formula	symmetry	case	method	colour coordinate b*	CIELAB chroma C*ab	solar absorptance of a flat surface [%]	luminous transmittance in daylight (10 nm film) [%]	width of the photon-energy range with indefinite permittivity [eV]	polarization contrast in reflectance at 633 nm [points]
As1 C2 Th3	P3̄m1, trigonal	wavelength: 633, thickness: 10	DFT (PBEsol)	5	5	55	36	0.22	3
ZrNi2Al5	I4/mmm	wavelength: 633, thickness: 10	r2SCAN meta-GGA	3	3	45	24	0.00	4